Computed values

BrTeY in Pmmn, No. 59
functional: PET-MAD-S 1.6+D3(BJ) (machine-learned potential)
lowest zone-centre optic mode frequency (negative when imaginary): 44.61 cm-1